First-principles data

r²SCAN run on Al7 B1 N8 in Cm, O-for-N substitution, an ordered alloy, on the 2a site with 1 B + 3 Al neighbours at a mean 1.83 Å (remark: may be far off, from a poor partition) finished: oxygen Bader net charge at a total defect charge of +1 = -1.75 e
r²SCAN run on sphalerite ZnSe, O interstitial defect finished: oxygen Bader net charge at a total defect charge of 0 = -1.08 e, oxygen Bader net charge at a total defect charge of -2 = -1.30 e
GGA-PBEsol run on O_i in the Mo(110)-electrode/amorphous SiO2/Mo(110)-electrode stack with 1.8 nm⁻² of excess O, 3.3 Å inside the electrode from interface 1, 8.9×10¹³ per cm² (remark: one site in one model) finished: charge state of the O atom by Bader charge partitioning = -1.25 e
LAK run on O on N's site in a stack of orthorhombic Hf0.5Zr0.5O2 between TiN(111) electrodes with 5.6 more O per nm², 3.5 Å inside the electrode from interface 1, at a site bonded to 6 Ti, 6.3×10¹³ per cm² (remark: one site in one model) finished: charge state of the O atom by Bader charge partitioning = -1.47 e
LAK run on O interstitial in a TaN(001)/amorphous SiO2/TaN(001) stack with 4.0 additional O per nm², 3.3 Å inside the electrode from interface 1, 8.0×10¹³ per cm² (remark: one site in one model) finished: charge state of the O atom by Bader charge partitioning = -1.32 e
r²SCAN+rVV10 run on GeAsSe in Pnna, O on Se's site finished: oxygen Bader net charge at a total defect charge of 0 = -1.21 e, oxygen Bader net charge at a total defect charge of -2 = -1.23 e
HSE run on interstitial O in a stack of monoclinic HfO2(001) sandwiched between TiN(111) electrodes, 3.5 Å inside the electrode from interface 1, 6.3×10¹³ per cm² (remark: one site in one model; the defect moves or rebonds away from this site; only metastable here) finished: charge state of the O atom by Bader charge partitioning = -1.49 e
LAK run on interstitial O in a heterostructure of monoclinic HfO2(001) between TaN(001) electrodes, 3.4 Å inside the electrode from interface 1, 7.5×10¹³ per cm² (remark: one site in one model; unstable Bader basins) finished: charge state of the O atom by Bader charge partitioning = -1.32 e
GGA-PBEsol run on O on N's site in a stack of monoclinic ZrO2(010) between TiN(001) electrodes with 5.5 more O per nm², 4.3 Å inside the electrode from interface 1, at a site bonded to 6 Ti, 9.2×10¹³ per cm² (remark: one site in one model) finished: charge state of the O atom by Bader charge partitioning = -1.40 e
GGA-PBEsol run on O on N's site in a stack of amorphous Ta2O5 between TiN(001) electrodes with 5.2 more O per nm², 4.3 Å inside the electrode from interface 1, at a site bonded to 6 Ti, 8.6×10¹³ per cm² (remark: one site in one model) finished: charge state of the O atom by Bader charge partitioning = -1.41 e